Crystal  System  Functional  Remark  Result
amorphous Zr2Al2O7 network  reaction Al-O + H2 → Al-H + H-O of one molecule with one Al-O bond, at one typical 1.73 Å bond of the attacked AlO4 unit, leaving O shared by 2 Al and 1 Zr, its other bonds at 117° and 130° to this one  r²SCAN on r²SCAN+rVV10 geometries  barely checked against measurements; a learned potential made the glass; other bonds change too; probably about 0.2 eV too low, to judge by coupled cluster on molecules; the search is unsure in glasses with a metal; includes the molecule's move from another atom, where it may react more easily; the attacked bond doesn't fully break  E_TS − E(lowest state of the molecule beside the bond) 0.97 eV
amorphous Ga-Zn oxide (Ga:Zn = 1:1)  Ga atom (bonded to 4 O; 3.15 Å from the defect) at an O vacancy (charge +2; the missing O was bonded to 1 Ga and 2 Zn; nearest metals Ga at 2.3 Å, Zn at 2.4 Å, Zn at 2.9 Å, Ga at 2.9 Å and Ga at 3.1 Å)  LAK on r²SCAN geometries  such values missed their lab check; a learned potential made the glass  ⁷¹Ga quadrupolar coupling constant C_Q 7.6 MHz